{"compound": "gas-phase dissociation CuCp(CO) → Cu(CO) + Cp", "method": "B2GP-PLYP-D3(BJ)//ωB97X-D3(BJ)", "remark": "not checked against measurements", "bond dissociation energy D_0 [eV]": 4.11}
{"compound": "dissociation of gaseous Cr(OH)2 into Cr(OH) and OH", "method": "B2GP-PLYP-D3(BJ)//ωB97X-D3(BJ)", "remark": "not checked against measurements", "bond dissociation energy D_0 [eV]": 4.18}
{"compound": "dissociation of gaseous Mg(SiH3)2 into Mg(SiH3) and SiH3", "method": "CCSD(T)//ωB97X-D3(BJ)", "remark": "not checked against measurements", "bond dissociation energy D_0 [eV]": 2.54}
{"compound": "dissociation of gaseous W(CO)5(NH3) into W(CO)5 and NH3", "method": "r2SCAN-D4//ωB97X-D3(BJ)", "remark": "not checked against measurements", "bond dissociation energy D_0 [eV]": 1.45}
{"compound": "dissociation of ZrH2F2 into ZrH2F and F in the gas phase", "method": "r2SCAN-D4//ωB97X-D3(BJ)", "remark": "not checked against measurements", "bond dissociation energy D_0 [eV]": 6.90}
{"compound": "gas-phase dissociation IrCp(CO)(py) → IrCp(CO) + pyridine", "system": "py: pyridine", "method": "PBE0-D3(BJ)//ωB97X-D3(BJ)", "remark": "not checked against measurements; a ground state's spin is unsure", "bond dissociation energy D_0 [eV]": 1.86}
{"compound": "dissociation of POF3 into PF3 and O in the gas phase", "method": "B2GP-PLYP-D3(BJ)//ωB97X-D3(BJ)", "remark": "not checked against measurements", "bond dissociation energy D_0 [eV]": 5.50}
{"compound": "dissociation of gaseous Hf(SH)3 into Hf(SH)2 and SH", "method": "PBE0-D3(BJ)//ωB97X-D3(BJ)", "remark": "not checked against measurements", "bond dissociation energy D_0 [eV]": 3.99}
{"compound": "gas-phase dissociation RuCp(CO) → Ru(CO) + Cp", "method": "ωB97M-V//ωB97X-D3(BJ)", "remark": "not checked against measurements", "bond dissociation energy D_0 [eV]": 3.56}
{"compound": "dissociation of gaseous Ni(PF3)2 into Ni(PF3) and PF3", "method": "PBE0-D3(BJ)//ωB97X-D3(BJ)", "remark": "not checked against measurements", "bond dissociation energy D_0 [eV]": 1.68}
{"compound": "gas-phase dissociation SiPh(OMe)3 → Si(OMe)3 + Ph", "method": "PBE0-D3(BJ)//ωB97X-D3(BJ)", "remark": "not checked against measurements", "bond dissociation energy D_0 [eV]": 4.41}
{"compound": "dissociation of MoOCl4 into MoCl4 and O in the gas phase", "method": "r2SCAN-D4//ωB97X-D3(BJ)", "remark": "not checked against measurements", "bond dissociation energy D_0 [eV]": 4.98}
{"compound": "gas-phase dissociation tBuOH → CH3C(CH2)(CH3)OH + H", "system": "parent molecule: tert-butanol", "method": "CCSD(T)//ωB97X-D3(BJ)", "remark": "not checked against measurements", "bond dissociation energy D_0 [eV]": 4.35}
{"compound": "dissociation of IrCl(CO)3 into Ir(CO)3 and Cl in the gas phase", "method": "B2GP-PLYP-D3(BJ)//ωB97X-D3(BJ)", "remark": "not checked against measurements", "bond dissociation energy D_0 [eV]": 3.98}
{"compound": "the gas-phase dissociation MoCl3(NH2) → MoCl2(NH2) + Cl", "method": "PBE0-D3(BJ)//ωB97X-D3(BJ)", "remark": "not checked against measurements", "bond dissociation energy D_0 [eV]": 3.38}
{"compound": "dissociation of NCl2 into NCl and Cl in the gas phase", "method": "ωB97M-V//ωB97X-D3(BJ)", "remark": "not checked against measurements", "bond dissociation energy D_0 [eV]": 1.96}
{"compound": "the gas-phase dissociation SCl2 → SCl + Cl", "method": "CCSD(T)//ωB97X-D3(BJ)", "remark": "not checked against measurements", "bond dissociation energy D_0 [eV]": 2.52}
{"compound": "dissociation of gaseous Ti(SH)3 into Ti(SH)2 and SH", "method": "r2SCAN-D4//ωB97X-D3(BJ)", "remark": "not checked against measurements", "bond dissociation energy D_0 [eV]": 3.51}
{"compound": "dissociation of CFCl2Br into CCl2Br and F in the gas phase", "method": "PBE0-D3(BJ)//ωB97X-D3(BJ)", "remark": "not checked against measurements", "bond dissociation energy D_0 [eV]": 4.30}
{"compound": "dissociation of gaseous SnH(CF3) into SnH and CF3", "method": "CCSD(T)//ωB97X-D3(BJ)", "remark": "not checked against measurements", "bond dissociation energy D_0 [eV]": 2.38}
{"compound": "gas-phase dissociation CuCl(thf) → CuCl + THF", "system": "thf: tetrahydrofuran", "method": "PBE0-D3(BJ)//ωB97X-D3(BJ)", "remark": "not checked against measurements", "bond dissociation energy D_0 [eV]": 1.40}
{"compound": "gas-phase dissociation MoCl3(NCMe) → MoCl2(NCMe) + Cl", "system": "NCMe: acetonitrile", "method": "ωB97M-V//ωB97X-D3(BJ)", "remark": "not checked against measurements", "bond dissociation energy D_0 [eV]": 3.12}
{"compound": "gas-phase dissociation ZnMe(SiCl3) → Zn(SiCl3) + CH3", "method": "PBE0-D3(BJ)//ωB97X-D3(BJ)", "remark": "not checked against measurements", "bond dissociation energy D_0 [eV]": 2.91}
{"compound": "dissociation of GaHFCl into GaFCl and H in the gas phase", "method": "B2GP-PLYP-D3(BJ)//ωB97X-D3(BJ)", "remark": "not checked against measurements", "bond dissociation energy D_0 [eV]": 3.26}
{"compound": "gas-phase dissociation SnF(dmamp) → SnF + dmamp", "system": "dmamp: 1-dimethylamino-2-methyl-2-propoxo", "method": "B2GP-PLYP-D3(BJ)//ωB97X-D3(BJ)", "remark": "not checked against measurements", "bond dissociation energy D_0 [eV]": 4.55}
{"compound": "gas-phase dissociation Mo(NtBu)(NH2) → Mo(NtBu) + NH2", "method": "PBE0-D3(BJ)//ωB97X-D3(BJ)", "remark": "not checked against measurements; a ground state's spin is unsure", "bond dissociation energy D_0 [eV]": 4.19}
{"compound": "gas-phase dissociation BMe2(NH2) → BMe2 + NH2", "method": "ωB97M-V//ωB97X-D3(BJ)", "remark": "not checked against measurements", "bond dissociation energy D_0 [eV]": 5.88}
{"compound": "the gas-phase dissociation SeH(OtBu) → Se(OtBu) + H", "method": "ωB97M-V//ωB97X-D3(BJ)", "remark": "not checked against measurements", "bond dissociation energy D_0 [eV]": 2.90}
{"compound": "the gas-phase dissociation SiH2Ph → SiH2 + Ph", "method": "PBE0-D3(BJ)//ωB97X-D3(BJ)", "remark": "not checked against measurements", "bond dissociation energy D_0 [eV]": 3.40}
{"compound": "dissociation of MnO(OH)2 into Mn(OH)2 and O in the gas phase", "method": "CCSD(T)//ωB97X-D3(BJ)", "remark": "not checked against measurements; some of this molecule's thresholds have a large triples correction; spin-contaminated", "bond dissociation energy D_0 [eV]": 3.07}
{"compound": "dissociation of Co(O)H into CoO and H in the gas phase", "method": "CCSD(T)//ωB97X-D3(BJ)", "remark": "not checked against measurements; some of this molecule's thresholds have a large triples correction", "bond dissociation energy D_0 [eV]": 2.49}
{"compound": "the gas-phase dissociation CH2ClCH2Cl → CH2ClCH2 + Cl", "system": "parent molecule: 1,2-dichloroethane", "method": "PBE0-D3(BJ)//ωB97X-D3(BJ)", "remark": "not checked against measurements", "bond dissociation energy D_0 [eV]": 3.50}